crystal	case	functional	minimum adsorbate–surface Al–Co distance [Å]	minimum adsorbate–surface Cl–Co distance [Å]	aluminum–carbon bond length in the adsorbate [Å]	aluminum–chlorine bond length in the adsorbate [Å]
Al(CH3)2Cl adsorbed on the mixed aluminum/cobalt-terminated (110) face of CoAl already covered with 3.3 CH2CHCH2 species per square nanometer	periodic surface cell of 0.91 square nanometres	rev-vdW-DF2	2.46	2.32	2.00	2.37